Calculated properties

Ti5Se2S2 [C2/m, #12]
functional: r2SCAN
heat of formation: -1.31 eV atom⁻¹

InPd2BaGe (100) [P4/nmm, #129], 6.7 Å thick
functional: HSE06
remark: doubtful: it includes the strain energy of another functional's geometry
specific surface energy: 0.71 J/m^2